Q: What does DFT (r2SCAN) give for CeGdRu6C2 (cerium gadolinium ruthenium carbide) [Fm-3m, #225]?
A: The magnetic moment is 0.70 μB per atom.